Computed values

HSE03 gives the (11-20) surface plane of CaScCu2Ge2 (#164) (6.3-Å-thick slab) (remark: doubtful: it includes the strain energy of another functional's geometry) a surface energy of 1.36 J/m².

LDA predicts that the (11-20) surface plane of SnGe3S2Se2 (#160) (9.8-Å-thick slab) has a surface energy of 0.46 J/m².

r²SCAN predicts that a neutral titanium monovacancy (site 3 of 3) in Ti5Fe4Ga (#123) (supercell of 40 atoms) has a density of states within about 0.4 eV of the Fermi level of 0.372 states/eV per atom.

HSE06 gives the (100) surface plane of Zr2Zn3 (#43) (6.9-Å-thick slab) a work function of 3.64 eV.

GGA-PBEsol predicts that aluminum on the palladium site in pyrite-type PdF2 (1/8 substitution) has a substitution energy of -7.64 eV.

rVV10 predicts that vanadium on the germanium site in GeS2 (#137) (1/8 substitution) has a theoretical gap between filled and empty levels of 0.062 eV.

evGW0@r2SCAN predicts that Sr3VN3 (#63) has a theoretical widest gap near the Fermi level of 1.407 eV and a theoretical gap between filled and empty levels of 1.407 eV.

BLYP predicts that bismuth on the iridium site in CaIrO3 (#63) (1/6 substitution) has a density of states within about 0.4 eV of the Fermi level of 0.455 states/eV per atom.

r²SCAN gives Y6PSb5 (#12) a density of states within about 0.4 eV of the Fermi level of 0.126 states/eV per atom.

GAM predicts that a neutral Sb vacancy in In5Ga3P6Sb2 (Fmm2) (32-atom cell, from the pure elements) (remark: doubtful: it includes the strain energy of another functional's geometry) has a formation energy of 1.97 eV.

PET-OMat-S (machine-learned potential) gives tantalum on the scandium site (13-fold site) in Sc3Ge2 (#148) (1/18 substitution) a substitution energy of 1.25 eV.

optPBE-vdW predicts that a (100) thin film of BaMgIn3 (≈7-Å-thick layer) has a theoretical band gap of 0.00 eV.

LDA predicts that the (0001) surface of TiGe2 (P6222) (11.3 Å film) has a surface energy of 1.83 J/m².

GGA-PBEsol predicts that zirconium on the lutetium site (site 2 of 3) in Lu2Te3 (#148) (1/12 substitution) (remark: doubtful) has a net spin moment of the cell of 0.111 μB and a largest spin moment on one atom of 0.048 μB.

r2SCAN+rVV10 gives a sheet of CrClBr2 (C2/m) (2 layers) a largest spin moment on one atom of 3.014 μB.

GGA-PBEsol gives the (100) surface of TiV5 (Cmmm) (4.3 Å film) a surface energy of 2.46 J/m².